Calculations on Ni4Cu3In3 in P-3m1 with BLYP yield a density of states N(E) averaged over approximately E_F ± 0.4 eV of 0.563 states/eV per atom.